DFT results

| Crystal | System | Theory | Mean bond length from Hg to the ligand's sulfuryl O [Å] | Mean bond length from Hg to water [Å] | Number of hydrogen bonds donated to the outer waters | Number of hydrogen bonds accepted from the outer waters |
|---|---|---|---|---|---|---|
| aqueous [Hg(HSO4)(H2O)5]⁺ | octahedral, singlet, ligand bound by 1 sulfuryl O, protonated at sulfuryl O; ligand, in any protonation state: sulfate | B3LYP-D4/C-PCM with 12 explicit outer waters | 2.593 | 2.395 | 9 | 5 |